Calculated properties

According to DD-r²SCANH, C16H11BrO (space group P21/c) (at 3 GPa) has a calculated direct gap E_g,dir of 3.312 eV.
According to GGA-PBEsol, BaPb3S4 (space group P4/mmm) (remark: doubtful: the cell is unstable against strain in DFT) has a c11 of 94.60 GPa, a c12 of 56.92 GPa, a c13 of 16.08 GPa, a c33 of 129.1 GPa, a c44 of -15.53 GPa and a Voigt–Reuss–Hill shear modulus of 20.70 GPa.
According to MACE-MPA-0 (machine-learned potential), Ni5Sn2 (space group P4/mmm) has a K_0 of 137 GPa.
At the rMS-RPBEl level, Sr2TeSe2 (space group I4/mmm) (at 3 GPa) shows an average volume per atom of 30 Å^3/atom.
At the r²SCAN level, Cs2PbBr4 (space group C2/m) shows an average volume per atom of 40 Å^3/atom.
According to GGA-PBEsol, SmCuGe (space group Cmcm) has a total magnetic moment per atom of 0.0 μB/atom.
According to GGA-PBEsol, Sc3InAlN5 (space group R3m) (-1.5% biaxial strain in the (10-10) plane) has an average volume per atom of 11 Å^3/atom.
According to LDA, C6H6N4O2 (space group P-1) (+2% biaxial strain in the (100) plane, other dimensions held) has a calculated direct gap E_g,dir of 2.318 eV.
According to r²SCAN+rVV10, SrFeAl2 (space group P21/m) (remark: doubtful: it includes the strain energy of another functional's geometry) has a heat of formation of -0.1 eV/atom.
According to GGA-PBEsol, Mn2SnGe (space group I4mm) (+1% biaxial strain in the (001) plane) has a density of states N(E) averaged over approximately E_F ± 0.2 eV of 0.637 states/eV per atom, a Fermi velocity averaged over the Fermi surface of 1.367 10⁵ m/s, a total energy per atom referenced to zero strain of 2.624 meV/atom and a mean in-plane stress σ_∥ (positive = tensile) of 2.668 GPa.
According to MACE-MPA-0 (machine-learned potential), NbV3Mo2Si2 (space group Pmm2) (+1.5% uniaxial strain along [010]) has a total energy per atom referenced to zero strain of 3.292 meV/atom and a uniaxial tensile stress (negative in compression) of 4.801 GPa.
At the HSE12s level, C10H7N3 (space group P-1) (-1.2% biaxial strain in the (010) plane) shows a calculated band gap of 3.0 eV.
According to GGA-PBEsol, ZrCrSi4C6 (space group Pmm2) has a density of 4.051 g/cm^3, a mean nearest-neighbor separation of 1.904 Å, an a of 3.116 Å, a unit-cell parameter b of 3.154 Å, a c of 13.66 Å and an average distance from the Cr site to its 4 nearest neighbors of 1.881 Å.
At the LDA level, Ti2MoGe6 (space group C222) (-1% biaxial strain in the (001) plane) shows a density of states N(E) averaged over approximately E_F ± 0.2 eV of 0.315 states/eV per atom, a total energy per atom referenced to zero strain of 3.248 meV/atom and a mean in-plane stress σ_∥ (positive = tensile) of -3.595 GPa.
At the SevenNet-0 (machine-learned potential) level, FeCoNi5 (space group Imm2) shows an average volume per atom of 11 Å^3/atom.
At the MS2 level, BaW2O6 (space group P-31m) (remark: doubtful: it includes the strain energy of another functional's geometry) shows a heat of formation of -2.3 eV/atom.